Computed values

compound; symmetry; theory; remark; result
K3InIr2O9; P-3m1; r²SCAN; -; magnetic moment per atom 0.00 μB/atom
ScCoGa5; P4/mmm; r²SCAN; -; volume per atom 15.8 Å^3/atom
Tm₃Ir intermetallic; No. 62; r²SCAN; 4f moments left out; magnetic moment per atom 0.00 μB/atom
AgAsCs₂I₆; No. 164; r²SCAN+rVV10; -; volume per atom 40.0 Å^3/atom